crystal	case	functional	remark	result
amorphous Al2O3 with 7.2×10¹⁴ OH/cm²	reaction O-H* + Hf(NMe2)4 → O-Hf(NMe2)3* + HNMe2 (Hf(NMe2)4 = tetrakis(dimethylamido)hafnium) at a full inhibitor layer of acetylacetone (enol) (bound by Hacac + OH* → C5H7O2* + H2O; 3.6 per nm²), cell footprint 1.11 nm², gas pressure set to 10 Pa	transition-state theory on optB88-vdW//r2SCAN+rVV10	not checked against measurements; from a constrained structure, not a true saddle; one patch of a glass that a learned potential made; the slab has a lower form; with estimated vibrations	kB T² d ln k/dT for the reaction from the adsorbed state at 250 °C 1.77 eV; log10[k(250 °C)/s⁻¹] for the adsorbed precursor state reacting -4.0; log10 of the probability of reaction per gas-surface collision at 250 °C -18.4
a-Si3N4 slab terminated by NH2 (4.3 nm⁻²) and NH (4.3 nm⁻²)	reaction N-H* + MoO2Cl2 → N-MoO2Cl* + HCl at a full inhibitor layer of methanesulfonic acid (bound by MeSO3H + NH2* → CH3SO3* + NH3; 3.4 per nm²), less one molecule per cell,, cell footprint 1.16 nm², gas pressure set to 10 Pa	transition-state theory on ωB97M-V//r2SCAN+rVV10	not checked against measurements; its edge-sharing tetrahedra may be unusually reactive; one patch of a glass that a learned potential made; the slab has a lower form; with estimated vibrations	kB T² d ln k/dT for the reaction from the adsorbed state at 400 °C 1.73 eV; log10[k(400 °C)/s⁻¹] for the adsorbed precursor state reacting 0.3; log10 of the backward rate constant (s⁻¹) at 400 °C 6.4; log10 of the probability of reaction per gas-surface collision at 400 °C -9.9
amorphous SiO2 with 4.1×10¹⁴ OH/cm²	reaction OH* + Si(nBu)(OH)3 → C4H11O3Si* + H2O (Si(nBu)(OH)3 = butyltrihydroxysilane), cell footprint 1.45 nm², gas pressure set to 10 Pa	transition-state theory on ωB97M-V//r2SCAN+rVV10	r2SCAN+rVV10 missed its lab check on sticking probabilities; one patch of a glass that a learned potential made; the adsorbed and transition states count from slightly different forms of the surface; the reference surface relaxed to a lower form; the slab has a lower form; with estimated vibrations	kB T² d ln k/dT for the reaction from the adsorbed state at 250 °C 1.38 eV; log10[k(250 °C)/s⁻¹] for the adsorbed precursor state reacting 0.1
TiN (100), bare	reaction [C2H5O]* + Hf(NMe2)4 → NMe2* + [C2H5O]Hf(NMe2)3 (Hf(NMe2)4 = tetrakis(dimethylamido)hafnium) at a full inhibitor layer of ethanol (bound by EtOH → C2H5O* + ½ H2; 6.7 per nm²), less one molecule per cell,, cell footprint 1.78 nm², gas pressure set to 10 Pa	transition-state theory on rev-vdW-DF2//r2SCAN+rVV10	not checked against measurements; with estimated vibrations	kB T² d ln k/dT for the reaction from the adsorbed state at 250 °C 2.68 eV; log10[k(250 °C)/s⁻¹] for the adsorbed precursor state reacting -18.0; log10 of the probability of reaction per gas-surface collision at 250 °C -32.6
AlN(0001) with a mixed 3:1 NH2:NH3 termination, one group on every top Al atom	reaction N-H* + Hf(OtBu)4 → N-Hf(OtBu)3* + tBuOH (Hf(OtBu)4 = tetrakis(tert-butoxo)hafnium), cell footprint 1.00 nm², gas pressure set to 10 Pa	transition-state theory on optB88-vdW//r2SCAN+rVV10	r2SCAN+rVV10 missed its lab check on sticking probabilities; crowded by its periodic images; the polar slab has an unscreened field	kB T² d ln k/dT for the reaction from the adsorbed state at 250 °C 1.10 eV; log10[k(250 °C)/s⁻¹] for the adsorbed precursor state reacting -2.5; log10 of the backward rate constant (s⁻¹) at 250 °C 12.9; log10 of the probability of reaction per gas-surface collision at 250 °C -8.5
RuO2 (110), bare	reaction H2 → H* + H*, cell footprint 1.18 nm², gas pressure set to 10 Pa	transition-state theory on r2SCAN+rVV10	this method missed its lab check on barriers; r2SCAN+rVV10's magnetism here may be an artefact	kB T² d ln k/dT for the reaction from the adsorbed state at 250 °C 0.31 eV; log10(A / s⁻¹) for the reaction from the adsorbed state at 250 °C 12.4; log10[k(250 °C)/s⁻¹] for the adsorbed precursor state reacting 9.4; log10 of the backward rate constant (s⁻¹) at 250 °C 4.5; log10 of the site-normalized forward reaction rate in s⁻¹ at 250 °C, treating the reaction as irreversible 3.2
bare Mo(110)	reaction MoCl5 → MoCl4* + Cl* at a full inhibitor layer of pentanenitrile (bound by BuCN → C5H8N* + ½ H2; 2.6 per nm²), less one molecule per cell,, 1.54 nm² cell, gas at 10 Pa	transition-state theory on optB88-vdW//r2SCAN+rVV10	not checked against measurements; with estimated vibrations	kB T² d ln k/dT for the reaction from the adsorbed state at 400 °C 0.23 eV; log10[k(400 °C)/s⁻¹] for the adsorbed precursor state reacting 11.5; log10 of the backward rate constant (s⁻¹) at 400 °C 10.5; log10 of the site-normalized forward reaction rate in s⁻¹ at 400 °C, treating the reaction as irreversible 4.1
OH-covered wurtzite CoO(0001) (5.7 bridging OH/nm²) as a model for the native oxide on Co	reaction [C4H9S]* + MoCl5 → Cl* + [C4H9S]MoCl4 at a full inhibitor layer of butanethiol (bound by BuSH + OH* → C4H9S* + H2O; 5.7 per nm²), less one molecule per cell,, cell footprint 1.40 nm², gas pressure set to 10 Pa	transition-state theory on HSE06-D3(BJ)//r2SCAN+rVV10	not checked against measurements; from a constrained structure, not a true saddle; its electronic state is in doubt; the adsorbed precursor is ionized, so this holds only at about one per cell; the top may be a constrained point on the way into the layer; with estimated vibrations	kB T² d ln k/dT for the reaction from the adsorbed state at 400 °C 0.97 eV; log10[k(400 °C)/s⁻¹] for the adsorbed precursor state reacting 4.9
W (110), bare	reaction HfCp(NMe2)3 → C11H22HfN3* + H* (by C-H scission; HfCp(NMe2)3 = (cyclopentadienyl)tris(dimethylamido)hafnium) at a full inhibitor layer of butanal (bound by butanal → C4H7O* + ½ H2; 4.0 per nm²), less one molecule per cell,, cell footprint 1.48 nm², gas pressure set to 10 Pa	transition-state theory on rev-vdW-DF2//r2SCAN+rVV10	not checked against measurements; with estimated vibrations	kB T² d ln k/dT for the reaction from the adsorbed state at 250 °C 0.37 eV; log10[k(250 °C)/s⁻¹] for the adsorbed precursor state reacting 4.6; log10 of the probability of reaction per gas-surface collision at 250 °C -7.7
OH-covered Cu2O(100) (5.6 bridging OH per nm²), a model for native Cu oxide	reaction [C6H6N]* + Hf(NMe2)4 → NMe2* + [C6H6N]Hf(NMe2)3 (Hf(NMe2)4 = tetrakis(dimethylamido)hafnium) at a full inhibitor layer of aniline (bound by aniline + OH* → C6H6N* + H2O; 4.2 per nm²), cell footprint 1.43 nm², gas pressure set to 10 Pa	transition-state theory on r2SCAN+rVV10	not checked against measurements; a surface atom is drawn up, over an unknown barrier; an inhibitor lifts off the surface, over an unknown barrier; from a constrained structure, not a true saddle; with estimated vibrations	kB T² d ln k/dT for the reaction from the adsorbed state at 250 °C 3.84 eV; log10(A / s⁻¹) for the reaction from the adsorbed state at 250 °C 9.9; log10[k(250 °C)/s⁻¹] for the adsorbed precursor state reacting -27.1; log10 of the probability of reaction per gas-surface collision at 250 °C -40.1
bare Ru(0001)	reaction Ta(NMe2)5 → C10H29N5Ta* + H* (by C-H scission; Ta(NMe2)5 = pentakis(dimethylamido)tantalum) at a full inhibitor layer of bis(dimethylamino)dimethylsilane (bound by SiMe2(NMe2)2 → SiC6H17N2* + ½ H2; 1.9 per nm²), 1.57 nm² cell, gas at 10 Pa	transition-state theory on optB88-vdW//r2SCAN+rVV10	not checked against measurements; an unconfirmed saddle; the inhibitors move aside, over an unknown barrier; with estimated vibrations	kB T² d ln k/dT for the reaction from the adsorbed state at 250 °C 1.45 eV; log10[k(250 °C)/s⁻¹] for the adsorbed precursor state reacting -4.4; log10 of the probability of reaction per gas-surface collision at 250 °C -16.3
amorphous InGaZnO4 with 6.9×10¹⁴ OH/cm²	reaction O-H* + HfCl4 → O-HfCl3* + HCl at a full inhibitor layer of aniline (bound by aniline + OH* → C6H6N* + H2O; 4.3 per nm²), less one molecule per cell,, cell footprint 1.16 nm², gas pressure set to 10 Pa	transition-state theory on r2SCAN+rVV10	not checked against measurements; from a constrained structure, not a true saddle; one patch of a glass that a learned potential made; the slab has a lower form; with estimated vibrations	kB T² d ln k/dT for the reaction from the adsorbed state at 250 °C 0.97 eV; log10(A / s⁻¹) for the reaction from the adsorbed state at 250 °C 13.1; log10[k(250 °C)/s⁻¹] for the adsorbed precursor state reacting 3.7; log10 of the probability of reaction per gas-surface collision at 250 °C -3.1
amorphous Ta2O5 with 4.7 OH per nm²	reaction O-H* + MoCl5 → O-MoCl4* + HCl at a full inhibitor layer of bis(dimethylamino)dimethylsilane (bound by SiMe2(NMe2)2 + H* → SiC4H12N* + C2H7N; 3.1 per nm²), less one molecule per cell,, 1.27 nm² cell, gas at 10 Pa	transition-state theory on optB88-vdW//r2SCAN+rVV10	not checked against measurements; an unconfirmed saddle; one patch of a glass that a learned potential made; other bonds change too; the adsorbed precursor is ionized, so this holds only at about one per cell; the slab has a lower form; with estimated vibrations	kB T² d ln k/dT for the reaction from the adsorbed state at 400 °C 0.19 eV; log10[k(400 °C)/s⁻¹] for the adsorbed precursor state reacting 10.0
W native oxide, modeled as a-WO3 with 4.1 OH/nm²	reaction O-H* + Ru(acac)3 → O-Ru(acac)2* + Hacac (Ru(acac)3 = tris(acetylacetonato)ruthenium), cell footprint 1.46 nm², gas pressure set to 10 Pa	transition-state theory on r2SCAN+rVV10	this method missed its lab check on sticking probabilities; a higher saddle may lie on the way; an unconfirmed saddle; one patch of a glass that a learned potential made	kB T² d ln k/dT for the reaction from the adsorbed state at 250 °C 0.75 eV; log10(A / s⁻¹) for the reaction from the adsorbed state at 250 °C 12.2; log10[k(250 °C)/s⁻¹] for the adsorbed precursor state reacting 5.0; log10 of the probability of reaction per gas-surface collision at 250 °C -1.5
clean NiSi(010) facet (space group No. 62 in the Pnma setting, shortest lattice vector b)	reaction aniline → NHPh* + H* (by N-H scission), cell footprint 1.13 nm², gas pressure set to 10 Pa	transition-state theory on optB88-vdW//r2SCAN+rVV10	r2SCAN+rVV10 missed its lab check on sticking probabilities; the slab has a lower form	kB T² d ln k/dT for the reaction from the adsorbed state at 250 °C 0.75 eV; log10[k(250 °C)/s⁻¹] for the adsorbed precursor state reacting 5.8; log10 of the backward rate constant (s⁻¹) at 250 °C 12.1; log10 of the probability of reaction per gas-surface collision at 250 °C 0.0
bare C54-TiSi2(001)	reaction [C6H6N]* + HfCl4 → Cl* + [C6H6N]HfCl3 at a full inhibitor layer of aniline (bound by aniline → C6H6N* + H*; 4.5 per nm²), 1.57 nm² cell, gas at 10 Pa	transition-state theory on optB88-vdW//r2SCAN+rVV10	not checked against measurements; from a constrained structure, not a true saddle; the slab has a lower form; with estimated vibrations	kB T² d ln k/dT for the reaction from the adsorbed state at 250 °C 1.69 eV; log10[k(250 °C)/s⁻¹] for the adsorbed precursor state reacting -3.1; log10 of the probability of reaction per gas-surface collision at 250 °C -17.1
hydroxylated monoclinic ZrO2(-111), with 4.5 bridging OH per nm²	reaction C4H9S* + H2O → BuSH + OH* at a full inhibitor layer of butanethiol (bound by BuSH + OH* → C4H9S* + H2O; 3.0 per nm²), 1.33 nm² cell, gas at 10 Pa	transition-state theory on rev-vdW-DF2//r2SCAN+rVV10	r2SCAN+rVV10 missed its lab check on layers' densities and losses	kB T² d ln k/dT for the reaction from the adsorbed state at 250 °C 0.45 eV; log10[k(250 °C)/s⁻¹] for the adsorbed precursor state reacting 8.0; log10 of the backward rate constant (s⁻¹) at 250 °C 10.8; Ea,des of the gaseous product at 250 °C (Arrhenius) 0.83 eV; base-10 logarithm of the product desorption rate constant in s⁻¹ at 250 °C 9.7; log10 of the probability of reaction per gas-surface collision at 250 °C -2.8
amorphous HfO2 with 6.7×10¹⁴ OH/cm²	reaction C4H12NOSi* + H2O → C4H13NOSi + OH* at a full inhibitor layer of bis(dimethylamino)dimethylsilane (bound by SiMe2(NMe2)2 + H* → SiC4H12N* + C2H7N; 1.7 per nm²), cell footprint 1.19 nm², gas pressure set to 10 Pa	transition-state theory on HSE06-D3(BJ)//r2SCAN+rVV10	r2SCAN+rVV10 missed its lab check on layers' densities and losses; one patch of a glass that a learned potential made	kB T² d ln k/dT for the reaction from the adsorbed state at 250 °C 0.55 eV; log10[k(250 °C)/s⁻¹] for the adsorbed precursor state reacting 6.5; log10 of the backward rate constant (s⁻¹) at 250 °C 12.9; Ea,des of the gaseous product at 250 °C (Arrhenius) 1.05 eV; base-10 logarithm of the product desorption rate constant in s⁻¹ at 250 °C 9.1; log10 of the probability of reaction per gas-surface collision at 250 °C -8.1
amorphous TiO2 with 4.1×10¹⁴ OH/cm²	reaction O-H* + butanal → O-(butanal·H)*, cell footprint 1.46 nm², gas pressure set to 10 Pa	transition-state theory on rev-vdW-DF2//r2SCAN+rVV10	this method missed its lab check on sticking probabilities; one patch of a glass that a learned potential made	kB T² d ln k/dT for the reaction from the adsorbed state at 250 °C 0.50 eV; log10[k(250 °C)/s⁻¹] for the adsorbed precursor state reacting 7.1; log10 of the backward rate constant (s⁻¹) at 250 °C 10.6; log10 of the site-normalized forward reaction rate in s⁻¹ at 250 °C, treating the reaction as irreversible 2.6
2×1-reconstructed Si(100) with both atoms of each dimer terminated by one H apiece	reaction [C4H9O3P]H* + Hf(NMe2)4 → [C4H9O3P]Hf(NMe2)3* + HNMe2 (Hf(NMe2)4 = tetrakis(dimethylamido)hafnium) at a full inhibitor layer of butylphosphonic acid (bound by BuPO3H2 + H* → PC4H10O3* + H2; 5.1 per nm²), less one molecule per cell,, cell footprint 1.18 nm², gas pressure set to 10 Pa	transition-state theory on HSE06-D3(BJ)//r2SCAN+rVV10	not checked against measurements; with estimated vibrations	kB T² d ln k/dT for the reaction from the adsorbed state at 250 °C 1.50 eV; log10[k(250 °C)/s⁻¹] for the adsorbed precursor state reacting -5.2; log10 of the backward rate constant (s⁻¹) at 250 °C 5.4; log10 of the probability of reaction per gas-surface collision at 250 °C -18.7
Cu (111), bare	reaction HfCp(NMe2)3 → C11H22HfN3* + H* (by C-H scission; HfCp(NMe2)3 = (cyclopentadienyl)tris(dimethylamido)hafnium) at a full inhibitor layer of 1-hexyne (bound by BuCCH → C6H9* + ½ H2; 6.1 per nm²), less one molecule per cell,, cell footprint 1.48 nm², gas pressure set to 10 Pa	transition-state theory on r2SCAN+rVV10	not checked against measurements; a surface atom is drawn up, over an unknown barrier; from a constrained structure, not a true saddle; with estimated vibrations	kB T² d ln k/dT for the reaction from the adsorbed state at 250 °C 3.21 eV; log10(A / s⁻¹) for the reaction from the adsorbed state at 250 °C 12.7; log10[k(250 °C)/s⁻¹] for the adsorbed precursor state reacting -18.2; log10 of the probability of reaction per gas-surface collision at 250 °C -32.0